First-principles data

1. Cs2CdH4 (I4/mmm, tetragonal): PET-MAD-S 1.6+D3(BJ) (machine-learned potential) elastic stiffness c44 6.26 GPa, Poisson's ratio (Hill) 0.259, polycrystalline longitudinal sound velocity 2.750 km s⁻¹, transverse wave speed cT in a polycrystalline solid 1.569 km s⁻¹, Debye temperature from elastic constants 192.8 K
2. ordered MgS0.8Te0.2 (I-4m2, tetragonal): SCAN+rVV10 average electron effective mass 0.31 m₀